Simulation summary

When a substitutional Nb impurity at the Zn site in indium gallium zinc oxide (R3m) (ordered structure, charge state +3, phonon-carrier scattering neglected, defect concentration 1×10²⁰ cm⁻³, directionally averaged) is calculated with PBEsol (partly with r2SCAN force constants) + T-matrix and Boltzmann transport (remark: the same calculation in r2SCAN missed its lab check on dopants that give free carriers; the defect's scattering is probably a little low; the real, disordered material conducts heat much less well), the lattice thermal conductivity κ$_L$ at 300 K including only the force-constant perturbation of the defect is 17.2 W/mK.

When interstitial Ar in diamond-cubic Ge (Fd-3m) is calculated with DD-RSH-CAM (remark: a lower state may be missing; this method missed its lab check), the stable dopant charge state q (the only one) is 0.00 e.

We ran hybrid DFT (HSE06) on the O-Pt pair (O$_{i}$–Pt$_{Si}$) in c-silicon (charge +1, spin 1/2, about Cs symmetry, nucleus: Si with 1 Pt at 2.33 Å and 3 Si at 2.35 to 2.37 Å, 2.33 Å from the atom with the most spin) (remark: probably depends on the cell's size; the isotropic part lacks core polarization) and found that its Si-29 contact hyperfine constant is -22.0 MHz and its silicon-29 dipolar hyperfine coupling constant (A∥ − A$_{iso}$)/2 is -15.6 MHz.

When gaseous MoO2(N(CH3)2)Cl is calculated with ωB97X-D3(BJ), the electric dipole moment is 4.98 D.

We ran RPA@PBEsol//r2SCAN+rVV10 on Hf(NMe2)4 adsorbed on bare monoclinic ZrO2(-111) (adsorbed as the whole molecule, 0.75 per square nanometre) (remark: not checked against measurements) and found that its energy of adsorption, negative when adsorption is favorable is -3.42 eV.

We ran PBE0-D3(BJ) on the gas-phase reaction GaH2(iBu) → GaH + isobutane (remark: not checked against measurements) and found that its single-step barrier height in enthalpy at 298 K is 253.0 kJ/mol and its ΔS‡ (298 K, 1 bar), one step is 5 J/(mol K).

We ran DFT-PBEsol on the Σ25 (430)[001] symmetric tilt grain boundary in rock-salt TiN (remark: not checked against measurements) and found that its grain boundary energy is 1.996 J/m².

We ran DD-RSH-CAM on a substitutional O impurity at the N site in α-silicon nitride (at the 6c position, 3 × Si at ⟨d⟩ = 1.73 Å) (remark: this method missed its lab check) and found that its maximum stable charge state, q$_{max}$ is 1 e and its minimum stable charge state is -1 e.

We ran DFT (r2SCAN) on Ar on Al's site in CuAl2 (I4/mcm) (remark: not checked against measurements) and found that its formation energy relative to the most stable Ar site in the extreme Cu-rich limit, where a native defect has zero formation energy is 0.00 eV, its formation energy relative to the most stable Ar site in the extreme Al-rich limit, where a native defect has zero formation energy is 0.00 eV and its ΔE$_f$ relative to the most stable Ar site (midpoint chemical potentials) is 0.00 eV.

When an ordered monolayer of the thiol C18H38S (R-SH → RS* + ½ H2, R = octadecyl) on adsorbate-free Mo(110) surface (molecular coverage 4.09 nm⁻², 2 per periodic cell) is calculated with rev-vdW-DF2 (remark: this kind of calculation missed its lab check; such tilts were far too large), the average tilt of the tails away from the perpendicular to the surface is 44 °.

When YAu$_2$Si$_2$ (I4/mmm) (r²SCAN geometry) is calculated with PBEsol + Boltzmann transport with a constant mean free path (remark: the same calculation in r2SCAN missed its lab check), the normal Hall coefficient at 295 K (low field along a, negative for n-type conduction) is 3.56 ×10⁻¹⁰ m³/C, the ordinary Hall coefficient R$_0$ in the low-field limit (T = 295 K, H ∥ c, negative for electrons) is 2.67 ×10⁻¹⁰ m³/C and the orientation-averaged normal Hall coefficient at 295 K (low field, negative for n-type conduction) is 3.26 ×10⁻¹⁰ m³/C.

We ran transition-state theory on optB88-vdW//r2SCAN+rVV10 on the reaction HfCp2Cl2 → C10H9Cl2Hf* + H* (by C-H scission; HfCp2Cl2 = dichlorobis(cyclopentadienyl)hafnium) at a full inhibitor layer of (dimethylamino)trimethylsilane (bound by SiMe3(NMe2) → SiC5H14N* + ½ H2; 2.0 per nm²) on bare W(110) (1.48 nm² cell, gas at 10 Pa) (remark: not checked against measurements; from a constrained structure, not a true saddle; the inhibitors move aside, over an unknown barrier; the top may be a constrained point on the way into the layer; with estimated vibrations) and found that its log10 of net reaction events per site per second at 150 °C, disregarding competing reactions is -2.3, its log10 of net reaction events per site per second at 250 °C, disregarding competing reactions is -2.2 and its log10 of net reaction events per site per second at 350 °C, disregarding competing reactions is -2.1.

We ran harmonic transition-state theory on r2SCAN+rVV10//rev-vdW-DF2 on the elementary step Ti(C$_6$H$_6$)$_2$* → Ti(C$_6$H$_6$)* + C$_6$H$_6$* on Al-terminated γ-phase TiAl(110) (remark: the same calculation in rev-vdW-DF2 missed its lab check on barriers; the energy of spin polarization is rev-vdW-DF2's; the saddle is mainly another motion than the bond's breaking; the slab's lower magnetic state isn't used) and found that its log10 k$_f$(200 °C) in s⁻¹ is 0.5, its log10 k$_f$(300 °C) in s⁻¹ is 2.6, its log10 k$_f$(400 °C) in s⁻¹ is 4.1, its log₁₀(k_−1/s⁻¹), reverse step, per site with θ = 1 for each reacting adsorbate, T = 300 °C is -11.5 and its log10 of the reaction probability per gas-surface collision at 300 °C is -8.0.

When atomic H adsorbed on fluorinated anatase TiO2(001), with 4.7 terminal F per nm² (surface coverage 0.78 /nm²) is calculated with r2SCAN+rVV10 (remark: a self-trapped state could be lower; the gap nearly closes, so it's sensitive to the cell and method; distant slab atoms move, so it may depend on the cell's size; the real surface's reconstruction is left out), the q$_{ads}$ (Bader, net) is 0.60 e, the vacuum level shift upon adsorption is -0.46 eV and the size of the Hirshfeld-partitioned spin moment on the adsorbed species is 0.00 μB.

We ran transition-state theory on HSE06-D3(BJ)//r2SCAN+rVV10 on the reaction Ru(PhEt)(Et-chd) → Ru(PhEt)* + Et-chd (Ru(PhEt)(Et-chd) = (1-ethyl-1,4-cyclohexadiene)(ethylbenzene)ruthenium) at a full inhibitor layer of (dimethylamino)trimethylsilane (bound by SiMe3(NMe2) + H* → SiC3H9* + C2H7N; 2.8 per nm²) on amorphous SiO2 with 4.1 OH per nm² (1.45 nm² cell, gas at 10 Pa) (remark: not checked against measurements; a higher saddle may lie on the way; crowded by its periodic images; from a constrained structure, not a true saddle; one patch of a glass that a learned potential made; the constraint may raise the top; the slab has a lower form; the top is only rough; with estimated vibrations) and found that its Arrhenius activation energy for reaction from the adsorbed state (250 °C) is 3.94 eV and its log k (base 10, k in s⁻¹) for the surface reaction from the adsorbed state at 250 °C is -24.8.

When F on C's site next to P on C's site in 4H-SiC (P63mc) (in its lowest form at each charge) is calculated with DFT (r2SCAN) (remark: not checked against measurements), the trace of the relaxation volume tensor for q = +1, E$_F$ at the VBM is 17.1 Å^3, the relaxation volume in charge state +1 with the Fermi level at the conduction band minimum is 17.5 Å^3, the change in formation energy per unit tensile biaxial strain in the (001) plane for charge state +1 with the Fermi level at the valence band maximum is -259 meV/%, the rate of change of the formation energy with uniaxial-stress tensile strain along [100], q = +1, Fermi energy at the valence band edge, lowest value over orientations is -180 meV/% and the maximum strain derivative of the defect formation energy over orientations, uniaxial tension along [100], charge state +1, Fermi level at the VBM is 15 meV/%.